First-principles data

HSE06 ΔSCF on r²SCAN geometries gives Cu(Ga)-Se(As) in GaAs (gallium(III) arsenide) (charge -1, atom: Se with 1 Cu at 2.46 Å and 3 Ga at 2.50 Å, part of the defect) (remark: such values missed their lab check, which had only other elements; one k-point can split like atoms by about 0.3 eV) a ΔEB(Se 3d) relative to Se_As (q = +1) of -0.73 eV.

r²SCAN ΔSCF predicts that In on Zn's site next to a vacancy of Zn in zinc-blende ZnSe (space group F-43m) (charge -1, atom: Se with 3 Zn at 2.38 to 2.39 Å, 2.3 Å from the defect) (remark: such values missed their lab check, which had only other elements) has a Se 3d binding energy shift with respect to the pristine bulk of -1.09 eV, an initial-state component of the selenium 3d XPS chemical shift, referenced to the defect-free host of -1.11 eV and a core-hole screening component of the selenium 3d XPS chemical shift vs. the defect-free crystal of 0.02 eV.